When interstitial chromium paired with substitutional gallium in Si (charge 0, spin 5/2, about C3v symmetry, nucleus: Si with 4 Si at 2.35 to 2.42 Å and 1 Cr at 2.76 Å, 2.76 Å from the atom with the most spin, mean of 3 alike) is calculated with r²SCAN on HSE06 geometries (remark: the isotropic part lacks core polarization), the isotropic hyperfine interaction with the ²⁹Si nucleus is 2.54 MHz and the anisotropic ²⁹Si hyperfine constant b (A∥ = a + 2b) is -1.55 MHz.
When a substitutional molybdenum impurity at the silicon site in 3C-SiC (#216) (3C polytype, charge +1, spin 1/2, about D2d symmetry, nucleus: Si with 4 C at 1.88 to 1.89 Å, 4.36 Å from the atom with the most spin, mean of 4 alike) is calculated with DD-PBE0 on HSE06 geometries (remark: the isotropic part lacks core polarization), the isotropic hyperfine interaction with the ²⁹Si nucleus is -1.22 MHz and the anisotropic ²⁹Si hyperfine constant b (A∥ = a + 2b) is -0.21 MHz.